Simulation summary

## Sr4LaO(BO3)3 (space group Cm)
r2SCAN, of the electrons alone, at long wavelengths results
refractive index anisotropy (Δn): 0.029
refractive index (RI): 1.731